When the (0001) face of LaTlO₂ (space group P-3m1) is calculated with DFT (r2SCAN), the semilocal ionization energy is 4.87 eV and the EA (semi-local DFT) is 2.54 eV. When the (0 1 0) face of Zr₃PbSi₄O₁₆ (space group Cm) is calculated with r2SCAN+rVV10, the semilocal ionization energy is 8.15 eV and the EA (semi-local DFT) is 5.68 eV. When the (100) surface of MoSI (space group F-43m) is calculated with r2SCAN+rVV10, the semilocal ionization energy is 5.17 eV and the EA (semi-local DFT) is 3.91 eV. We ran r2SCAN+rVV10 on the (010) surface of Li3TcO5 (space group Pc) and found that its semilocal ionization energy is 6.18 eV and its EA (semi-local DFT) is 4.30 eV.